Simulation summary

[r²SCAN] tetragonal Co5GaAl4 (space group P4/mmm) (remark: without LO-TO splitting): top zone-centre optical mode = 430 cm⁻¹
[r²SCAN] tetragonal NdGa2Al2 (space group I4/mmm): Nd phonon band center = 91 cm⁻¹, Ga phonon band center = 153 cm⁻¹, Al phonon band center = 232 cm⁻¹